## C10H8BrNO3 in P21
r2SCAN+rVV10 results
quadrupole coupling size (Br): 591 MHz
highest NQR line (Br): 296 MHz

## La2Nb2Ge2N in I4/mmm
r²SCAN results
quadrupole coupling size (N): 2.00 MHz
highest NQR line (N): 1.50 MHz

## Sc2NbCo5B2 in P4/mbm
r²SCAN results
quadrupole coupling size (Nb): 7.16 MHz
highest NQR line (Nb): 1.19 MHz
field gradient Vzz (B): -0.15 ×10²¹ V/m²
field gradient's asymmetry (B): 0.53
quadrupole coupling size (B): 0.144 MHz
highest NQR line (B): 0.075 MHz

## Sr2NiIr3Sn4 in P-4m2
r²SCAN results
quadrupole coupling size (Ni): 5.38 MHz
highest NQR line (Ni): 2.69 MHz

## Ag2RhIn in P4/mmm
r²SCAN results
quadrupole coupling size (In): 187 MHz
highest NQR line (In): 31.2 MHz

## Mg2HfNb3N6 in C2/m
r²SCAN results
quadrupole coupling size (Hf): 519 MHz
highest NQR line (Hf): 108 MHz

## CaAu10Bi in Pmmm
r²SCAN results
quadrupole coupling size (Bi): 203 MHz
highest NQR line (Bi): 33.5 MHz

## HfMn2Pt9 in P4/mmm
r²SCAN results
quadrupole coupling size (Mn): 0.344 MHz
highest NQR line (Mn): 0.103 MHz

## SrCa2RhO5 in Immm
r²SCAN results
quadrupole coupling size (Ca): 1.77 MHz
highest NQR line (Ca): 0.345 MHz
field gradient Vzz (Rh): 8.56 ×10²¹ V/m²
field gradient's asymmetry (Rh): 0.29

## ScMg2Pd2Zn2 in C2/m
r²SCAN results
quadrupole coupling size (Mg): 0.307 MHz
highest NQR line (Mg): 0.088 MHz
field gradient Vzz (Pd): -4.81 ×10²¹ V/m²
field gradient's asymmetry (Pd): 0.02
quadrupole coupling size (Pd): 76.8 MHz
highest NQR line (Pd): 23.0 MHz

## Ru2ZnSi in Cmcm
r²SCAN results
quadrupole coupling size (Zn): 3.30 MHz
highest NQR line (Zn): 0.978 MHz
field gradient Vzz (Si): 1.95 ×10²¹ V/m²
field gradient's asymmetry (Si): 0.37

## CaNiPdAl5 in Imm2
r²SCAN results
quadrupole coupling size (Ni): 4.86 MHz
highest NQR line (Ni): 2.43 MHz
field gradient Vzz (Pd): -1.31 ×10²¹ V/m²
field gradient's asymmetry (Pd): 0.91
quadrupole coupling size (Pd): 20.9 MHz
highest NQR line (Pd): 5.62 MHz

## LiRuCl6 in C2/m
r2SCAN+rVV10 results
quadrupole coupling size (Ru): 29.8 MHz
highest NQR line (Ru): 8.69 MHz

## C10H18CuN2O8 in P21/c
r2SCAN+rVV10 results
quadrupole coupling size (Cu): 97.9 MHz
highest NQR line (Cu): 49.1 MHz

## CaMg6Zr in P4/mmm
r²SCAN results
quadrupole coupling size (Zr): 7.25 MHz
highest NQR line (Zr): 2.17 MHz

## CaTaSbO6 in P-31c
r²SCAN results
quadrupole coupling size (Ta): 1169 MHz
highest NQR line (Ta): 251 MHz
field gradient Vzz (Sb): 2.20 ×10²¹ V/m²
field gradient's asymmetry (Sb): 0.00
quadrupole coupling size (Sb): 28.9 MHz
highest NQR line (Sb): 8.66 MHz